Calculated properties

## W$_{2}$C in No. 162, diffusion of interstitial N, N replacing C at rest, the C atom expelled, D along [001] (slowest direction)
r2SCAN + harmonic transition-state theory results
remark: not checked against measurements; the lowest interstitial has a host atom off its site, which may take a high barrier to reach; in the undisturbed crystal it would dissolve less, bind to vacancies more strongly and perhaps move faster; one saddle of the network is mostly a move of host atoms, with an assumed prefactor; most of the impurity would be trapped at vacancies, so a measured diffusivity would be lower; reaching this path from the most stable site may cost more
common logarithm of the diffusion constant in m² s⁻¹ at 100 °C: -34.0
common logarithm of the diffusion constant in m² s⁻¹ at 400 °C: -22.0
common logarithm of the diffusion constant in m² s⁻¹ at 800 °C: -16.5
activation energy for diffusion from the Arrhenius slope at 400 °C: 1.98 eV
log10 of the diffusion pre-exponential factor D$_{0}$ (m²/s) at 400 °C: -7.2

## MoN in No. 62, diffusion of interstitial Br, Br replacing N at rest, the N atom expelled, D along [001] (slowest direction)
RPBE + harmonic transition-state theory on rescaled r2SCAN geometries and vibrations results
remark: not checked against measurements; the small cell strains the interstitial, raising its energy; the small cell strains the saddle, raising its energy; the barrier along one axis is at rougher settings; one hop wasn't confirmed by a DFT saddle, so a barrier may be higher; a lower path may have been missed; most of the impurity would be trapped at vacancies, so a measured diffusivity would be lower
common logarithm of the diffusion constant in m² s⁻¹ at 100 °C: -68.7
common logarithm of the diffusion constant in m² s⁻¹ at 400 °C: -40.9
common logarithm of the diffusion constant in m² s⁻¹ at 800 °C: -28.1
activation energy for diffusion from the Arrhenius slope at 400 °C: 4.60 eV
log10 of the diffusion pre-exponential factor D$_{0}$ (m²/s) at 400 °C: -6.5

## MoSi2 in I4/mmm, P migration by the interstitial mechanism, on the way P takes a site of Si and pushes that atom out, in the fastest direction, along [001]
PBEsol + harmonic transition-state theory on rescaled r2SCAN geometries and vibrations results
remark: not checked against measurements; most of the impurity would be trapped at vacancies, so a measured diffusivity would be lower
common logarithm of the diffusion constant in m² s⁻¹ at 100 °C: -24.8
common logarithm of the diffusion constant in m² s⁻¹ at 400 °C: -16.4
common logarithm of the diffusion constant in m² s⁻¹ at 800 °C: -12.5
activation energy for diffusion from the Arrhenius slope at 400 °C: 1.40 eV
log10 of the diffusion pre-exponential factor D$_{0}$ (m²/s) at 400 °C: -5.9

## TaN in No. 189, diffusion of interstitial Br, parallel to [001], the direction of highest diffusivity, at equilibrium Br replaces one N and pushes it off its site
r2SCAN + harmonic transition-state theory results
remark: not checked against measurements; the small cell strains the interstitial, raising its energy; the small cell strains the saddle, raising its energy; one saddle of the network is mostly a move of host atoms, with an assumed prefactor; a lower path may have been missed; most of the impurity would be trapped at vacancies, so a measured diffusivity would be lower
common logarithm of the diffusion constant in m² s⁻¹ at 100 °C: -56.2
common logarithm of the diffusion constant in m² s⁻¹ at 400 °C: -33.9
common logarithm of the diffusion constant in m² s⁻¹ at 800 °C: -23.6
activation energy for diffusion from the Arrhenius slope at 400 °C: 3.69 eV
log10 of the diffusion pre-exponential factor D$_{0}$ (m²/s) at 400 °C: -6.2

## TiSi2 in Cmcm, C migration by the interstitial mechanism, in the fastest direction, along [001]
PBEsol + harmonic transition-state theory on rescaled r2SCAN geometries and vibrations results
remark: not checked against measurements; most of the impurity would be trapped at vacancies, so a measured diffusivity would be lower
common logarithm of the diffusion constant in m² s⁻¹ at 100 °C: -29.1
common logarithm of the diffusion constant in m² s⁻¹ at 400 °C: -18.7
common logarithm of the diffusion constant in m² s⁻¹ at 800 °C: -13.9
activation energy for diffusion from the Arrhenius slope at 400 °C: 1.73 eV
log10 of the diffusion pre-exponential factor D$_{0}$ (m²/s) at 400 °C: -5.8

## additional C atom in a-WN, ensemble average over cells, tunneling effects ignored
PBEsol + harmonic transition-state theory on rescaled r2SCAN geometries and vibrations results
remark: not checked against measurements; a most stable site has a host atom moved to another place, and a lower one may have been missed; a lower path may have been missed; a cell of the glass isn't fully settled; the settled glass's own saddles weren't calculated, which makes the barrier unsure; an unconverged hop may be higher; for H in metallic glasses such barriers are mostly above the measured ones; a learned potential made the glass; may be off by several orders of magnitude
decadic logarithm of the 25 °C diffusion constant in m²/s: -61.3
decadic logarithm of the 100 °C diffusion constant in m²/s: -50.3
decadic logarithm of the 400 °C diffusion constant in m²/s: -30.8

## Ta$_{4}$N$_{5}$ in No. 87, diffusion of interstitial H, slowest diffusion direction, almost isotropic, tunneling neglected
r2SCAN+rVV10 + harmonic transition-state theory on rescaled r2SCAN geometries and vibrations results
remark: not checked against measurements
common logarithm of the diffusion constant in m² s⁻¹ at 100 °C: -32.9
common logarithm of the diffusion constant in m² s⁻¹ at 400 °C: -20.8
common logarithm of the diffusion constant in m² s⁻¹ at 800 °C: -15.1
activation energy for diffusion from the Arrhenius slope at 400 °C: 2.02 eV
log10 of the diffusion pre-exponential factor D$_{0}$ (m²/s) at 400 °C: -5.7

## VSi$_{2}$ in No. 180, diffusion of interstitial Br, in its stable configuration Br displaces Si and occupies its site, in the direction of fastest diffusion, which lies in the (001) plane
r2SCAN + harmonic transition-state theory results
remark: not checked against measurements; the lowest interstitial has a host atom off its site, which may take a high barrier to reach; in the undisturbed crystal it would dissolve less, bind to vacancies much more strongly and perhaps move faster; the small cell strains the saddle, raising its energy; most of the impurity would be trapped at vacancies, so a measured diffusivity would be lower
common logarithm of the diffusion constant in m² s⁻¹ at 100 °C: -30.8
common logarithm of the diffusion constant in m² s⁻¹ at 400 °C: -20.4
common logarithm of the diffusion constant in m² s⁻¹ at 800 °C: -15.6
activation energy for diffusion from the Arrhenius slope at 400 °C: 1.72 eV
log10 of the diffusion pre-exponential factor D$_{0}$ (m²/s) at 400 °C: -7.5